DFT results

Crystal & Symmetry & Functional & Electron effective mass for density of states calculations [m0] & Effective conduction band density of states (300 K) [cm⁻³] & CB1–CB2 separation [eV] & Hole effective mass mp* [m0] & Hole DOS mass mdh [m0] & Effective density of states in the valence band at 300 K [cm⁻³] \\
\hline
K2ZnSnF6 & R-3 & r2SCAN & 0.95 & 2.3e+19 & 1.76 & 1.3 & 4.0 & 2e+20 \\
Aurivillius-phase Ta2Bi2BaO9 & I4/mmm, no. 139 & r2SCAN & 1.4 & 4e+19 & 0.00 & 2.8 & 4.4 & 2.3e+20 \\
NaPb2BiCl8 & P2/m & r2SCAN+rVV10 & 2.1 & 7.9e+19 & 0.01 & 1.1 & 1.1 & 3.1e+19 \\
HgCsBr2F & P21/m, no. 11 & r2SCAN+rVV10 & 0.48 & 8.3e+18 & 0.68 & 2.9 & 4.1 & 2.1e+20 \\